compound	symmetry	system	theory	remark	phonon frequency (below which 50% of the heat is carried) [THz]	phonon mean free path (below which 50% of the heat is carried) [nm]
β-gallium sesquioxide	-	Be incorporated on the Ga sublattice (BeGa), 1 × 10²⁰ cm⁻³ defects of charge +1 on tetrahedral gallium sites, RTA solution at 300 K, scattering by free electrons and holes ignored	r2SCAN + T-matrix and Boltzmann transport	this method missed its lab check on dopants that give free carriers; the defect's scattering is probably a little low	2.0	72
wurtzite AlN	P63mc	Pt on Al's site, charge +1, 2 unpaired electrons, no free-carrier scattering, 1e20 defects/cm³, 300 K, relaxation-time approximation	r2SCAN + T-matrix and Boltzmann transport	this method missed its lab check on dopants that give free carriers; the defect's scattering is probably a little low; leaves out scattering by the defect's spin or reorientation	6.7	62